Computed values

Formula	Space group	Case	Theory	Remark	Result	measured
HfTi₂O(100) surface	Cmmm, no. 65	thickness t = 9.2 Å	HSEsol+SOC	-	density of electronic states g(E) within roughly 0.2 eV on either side of the Fermi level 0.395 states/eV per atom	-
scandium(II) oxide (ScO)	R3̄m, no. 166	(112̄0) face, thickness t = 8.2 Å	DFT-r2SCAN	-	workfunction 2.7 eV	-
Zr₃Zn₃N	Fd3̄m, no. 227	Si(Zn) (12-fold site), 1/12 substitution	r2SCAN+D3(BJ)-ATM	-	substitution energy -0.5 eV	-
Pt₃Bi₂Se₂	I2₁3, no. 199	Te(Se), 1/8 substitution	r2SCAN+SOC	-	density of electronic states g(E) within roughly 0.4 eV on either side of the Fermi level 0.308 states/eV per atom	-
Nb₅VMo₆Si₄	C2, no. 5	-	DFT-PBEsol	-	ΔH_f -0.5 eV per atom	-
Y₈CSe₃S₄	R3̄m, no. 166	La(Y) (next to 3 S and 3 Se), 1/16 substitution	DFT-PBEsol	-	substitution energy 0.0 eV	-
Zr₂Sn₂S₇Se	Pm, no. 6	Vac(S) (q = 0) (site 5 of 5), 24 atoms per supercell, pure elements as reference	rVV10	-	formation energy 1.1 eV	-
D019 Ti₃In	-	-	DFT-r2SCAN	-	a-axis lattice constant 5.901 Å; unit-cell parameter c 4.775 Å	a = 5.89 Å (D0_19 (Ni3Sn type), 298 K, X-ray diffraction)
SrCrO4	I41/a	(001) surface, 9.2 Å film	DFT-r2SCAN	-	E_vac − E_VBM 7.3 eV	-
TiMnFeAl	F4̄3m, no. 216	-	DFT (LDA)	-	density of electronic states g(E) within roughly 0.2 eV on either side of the Fermi level 0.954 states/eV per atom; mean Fermi velocity ⟨v_F⟩ 1.713 10⁵ m/s; spin polarisation near the Fermi level -92.77 %; maximum local spin moment 1.736 Bohr magnetons	-
ZrSn₂S₅Se	Cm, no. 8	free-standing 2D crystal, 1 monolayer	HISS	-	electron affinity χ 5.4 eV	-
Ag₂CuAl(110) surface	P4mm, no. 99	thickness t = 8.5 Å	DFT-r2SCAN	doubtful	density of electronic states g(E) within roughly 0.2 eV on either side of the Fermi level 0.348 states/eV per atom	-
U₂Ir₂In	P4/mbm, no. 127	-	DFT-r2SCAN	doubtful	ΔH_f -0.6 eV per atom	-
PbSe2	I4/mcm	Na substituting for Pb, 1 in 8	DFT-HSE06	-	theoretical widest band gap in the vicinity of the Fermi level 0.366 eV; theoretical energy separation between the highest filled and lowest empty states 0.000 eV	-
AlPS₃Se	P1, no. 1	Co(Al), 1/6 substitution	r2SCAN+rVV10	-	net spin magnetic moment per cell 4 Bohr magnetons; maximum local spin moment 2.446 Bohr magnetons	-
Sc3AuAl2	P4/mmm	-	DFT-HSE06	-	elastic stiffness coefficient c33 125.1 GPa; elastic stiffness coefficient c44 77.00 GPa; Poisson's ratio (Hill) 0.276; polycrystalline P-wave velocity 5.258 km s⁻¹; polycrystalline transverse sound velocity 2.923 km s⁻¹; elastic-constant Debye temperature T_D 360.7 K	-
VCrFe₂	F4̄3m, no. 216	-	DFT-PBEsol	-	density of electronic states g(E) within roughly 0.4 eV on either side of the Fermi level 1.065 states/eV per atom; spin polarisation near the Fermi level 24.40 %; Voigt–Reuss–Hill shear modulus 113.1 GPa; polycrystalline Young's modulus (Hill) 293.6 GPa; elastic stiffness coefficient c11 372.2 GPa; elastic stiffness coefficient c12 177.3 GPa	-
Co₂PdNi	P6̄m2, no. 187	-	DFT-PBEsol	-	bulk modulus 223 GPa	-
Ni₇GaAs₂	I4/mmm, no. 139	Al(As), 1/10 substitution	HSEsol	-	density of electronic states g(E) within roughly 0.4 eV on either side of the Fermi level 0.272 states/eV per atom	-
Ca₈As₅P	I4̄, no. 82	Si(As) (site 1 of 2), 1/10 substitution	r2SCAN+SOC	doubtful: it includes the strain energy of another functional's geometry	substitution energy 2.3 eV	-
RbAu₂PSe₄(010) surface	I222, no. 23	thickness t = 4.0 Å	DFT-r2SCAN	-	theoretical energy band gap 2.3 eV	-
Na₂CuN	P4/mmm, no. 123	-	DFT-r2SCAN	doubtful: the cell and its end members may not have kept one structure	formation energy referenced to the Pm3̄m phases of Cu₃N and Na₃N -222.4 meV/atom	-
Ta3NbPt8	Immm	-	DFT-PBEsol	-	atomic volume 16 Å³ per atom	-
YbAl₂Ge₂	P3̄m1, no. 164	-	r2SCAN+SOC	-	ΔH_f -0.5 eV per atom	-